Within optB86b-vdW, K2Ag8Te3Se3 in Pmm2 is found to have a DOS near EF (about ±0.4 eV) of 0.345 states/eV per atom. Within LDA, the neutral V_S defect (site 1 of 3) in NbWS₃Se in P3m1 (24 atoms/cell) (remark: doubtful) is found to have a DOS near EF (about ±0.4 eV) of 0.432 states/eV per atom. Al₄N₃As in Amm2 was studied in PBE, where its DOS near EF (about ±0.4 eV) equals 0.103 states/eV per atom. Within PBEsol, a neutral Zn vacancy in Mg6Zn2BN in P4/mmm (40-atom cell) is found to have a DOS near EF (about ±0.4 eV) of 0.364 states/eV per atom. O substituting for N in HfZrN2 in P-6m2 (under -1.2% of biaxial strain in the (0001) plane, 5.56% O) was studied in PBEsol, where its DOS near EF (about ±0.4 eV) equals 0.263 states/eV per atom. Within GFN1-xTB (tight binding), the Ga_Si defect (site 6 of 7) in Si₇C₃Ge₄ in Imm2 (doped with 14.3% gallium) is found to have a DOS near EF (about ±0.4 eV) of 0.153 states/eV per atom. Within LAK, HfZr3Ti2N6 in P-3m1 is found to have a DOS near EF (about ±0.4 eV) of 0.333 states/eV per atom. The neutral V_N defect (site 2 of 2) in Ti₂HfCN₂ in Imm2 (30 atoms/cell) was studied in r2SCAN, where its DOS near EF (about ±0.4 eV) equals 0.333 states/eV per atom. The Se_S defect (next to 2 Mo and 1 Ti) in TiMo₂ReS₈ in Pmm2 (site fraction 1/16) was studied in GFN1-xTB (tight binding), where its DOS near EF (about ±0.4 eV) equals 0.572 states/eV per atom. Within PBE, the neutral V_Ba defect in Ba₂FeNbO₆ in Amm2 (30 atoms/cell) (remark: not the ground state) is found to have a DOS near EF (about ±0.4 eV) of 0.133 states/eV per atom, a spin polarisation near the Fermi level of -0.09 %, a net spin magnetisation per cell of 12.9 Bohr magnetons and a largest on-site spin moment of 3.476 Bohr magnetons. A neutral O vacancy (next to 1 Ge) in MgGeFe4O8 in F-43m (28-atom cell) was studied in PBEsol, where its DOS near EF (about ±0.4 eV) equals 0.507 states/eV per atom, its spin polarisation near the Fermi level equals -51.93 %, its net spin magnetisation per cell equals 35.95 Bohr magnetons and its largest on-site spin moment equals 3.617 Bohr magnetons. Within r2SCAN, the P_As defect (next to 2 As, 2 Cr and 4 V) in VCrAs₂ in Pmc2₁ (doped with 12.5% phosphorus) is found to have a DOS near EF (about ±0.4 eV) of 0.729 states/eV per atom.